Calculated properties

Formula & Symmetry & Case & Functional & Remark & Surface energy σ [J/m2] \\
\hline
cadmium sulfide (CdS) & P4$_2$/mnm, #136 & (110) facet, t$_{film}$ = 7.5 Å & Stillinger-Weber (force field) & - & 0.90 \\
double perovskite OsScCa$_2$O$_6$(010) slab & - & t$_{film}$ = 11.2 Å & r²SCAN+D3(BJ)-ATM & not the ground state; doubtful: it includes the strain energy of another functional's geometry & 1.74 \\
MgSnO2 & Ama2 & (100) surface, 14.5 Å film & HSE06 & - & 0.61 \\
W5Ir4Ni & P4/mmm & (101) surface, 10.8 Å film & PET-OMat-S (machine-learned potential) & - & 2.96 \\
La2Pd3Zn6 & P-62m & (10-10) surface, 13.2 Å film & r2SCAN & - & 1.11 \\
ordered LaGa$_{0.8}$Al$_{0.2}$(101) slab & P4/mmm, #123 & t$_{film}$ = 3.6 Å & HSE06 & doubtful: it includes the strain energy of another functional's geometry & 1.09 \\
Fe3Al & I4/mmm & (100) surface, 4.0 Å film & SevenNet-0 (machine-learned potential) & - & 1.96 \\
ZnAuGe(110) slab & F$\bar{4}$3m, #216 & t$_{film}$ = 4.3 Å & optPBE-vdW & doubtful: it includes the strain energy of another functional's geometry & 0.79 \\
(010) Ca2RhGeSn surface & C2/m & slab thickness = 8.8 Å & HSEsol & doubtful: it includes the strain energy of another functional's geometry & 1.09 \\
TiMo2SiC4 & P3m1 & (11-20) surface, 5.0 Å film & r2SCAN & - & 1.88 \\
K$_2$HOBr(100) slab & P2$_1$/m, #11 & t$_{film}$ = 12.6 Å & PBEsol & - & 0.19 \\
Ga$_2$InN$_2$As(100) slab & Imm2, #44 & t$_{film}$ = 3.4 Å & r2SCAN & - & 0.50 \\
BaPdGa & P213 & (110) surface, 9.6 Å film & PBEsol & - & 0.70 \\
NbZr$_3$N$_3$(010) slab & Cmcm, #63 & t$_{film}$ = 9.0 Å & PET-OMat-S (machine-learned potential) & - & 1.39 \\
ZnCuPt$_2$(100) slab & I4/mmm, #139 & t$_{film}$ = 7.9 Å & SOGGA & doubtful: it includes the strain energy of another functional's geometry & 2.14 \\
CoKRb$_2$H$_6$(110) slab & Fm$\bar{3}$m, #225 & t$_{film}$ = 11.7 Å & BEEF-vdW & doubtful: it includes the strain energy of another functional's geometry & 0.46 \\